First-principles data

ScCoC2 in P4/nmm / PBE / density: 5.23 g/cm³ / energy above competing phases: -6 meV/atom / cohesive energy: 6.54 eV/atom / states at Fermi level: 0.14 per eV per atom
MnCN2 in I-42d / r²SCAN / largest altermagnetic splitting: 0.13 eV / mean altermagnetic splitting: 0.023 eV / lead of the best altermagnetic order over the best other: 17.8 meV per magnetic atom
barium orthosilicate (Ba2SiO4) in I-42m / HSE06 / net magnetic moment: 0.00 μB/atom
uranium aluminum carbide U2AlC2 in R-3m / r²SCAN (remark: the magnetic order is undecided) / net magnetic moment: 0.41 μB/atom
LaCo3H in R3m / r²SCAN / formation energy: -0.13 eV/atom
RbCdBr3 in Pnma / HSE06 / calculated band gap: 4.10 eV
Ti7Fe9Si2 in R-3m / PBE / volume: 13.1 Å³/atom
Rb2TlHgF6 in Fm-3m / r²SCAN / density: 5.90 g/cm³ / cohesive energy: 3.17 eV/atom / states at Fermi level: 0.16 per eV per atom
potassium cadmium phosphide KCd4P3 in R-3m / r²SCAN / shear modulus: 25 GPa / Young's modulus: 64 GPa
Fr5Zr2Br2F11 in I4/mmm / r²SCAN / net magnetic moment: 0.00 μB/atom
lanthanum tin germanide La2SnGe2 in P4/mbm / r²SCAN / net magnetic moment: 0.00 μB/atom
potassium strontium cobalt oxide K3SrCo4O8 in P-4 / r2SCAN+U / calculated band gap: 0.98 eV
niobium cobalt carbide NbCoC2 in P4/nmm / r²SCAN / calculated band gap: 0.00 eV
rock-salt thallium bromide / r2SCAN+rVV10 / density: 6.56 g/cm³ / cohesive energy: 2.84 eV/atom; vs observed: TlBr (Pm-3m): density = 7.54 g/cm³ (single crystal, 240 K), cohesive energy = 2.4 eV per atom
Ni2CuAl in Fm-3m / r²SCAN / density: 7.67 g/cm³ / energy above competing phases: 24 meV/atom / cohesive energy: 4.56 eV/atom / states at Fermi level: 0.52 per eV per atom
LaCoSi in I41md / r²SCAN / shear modulus: 38 GPa / Young's modulus: 94 GPa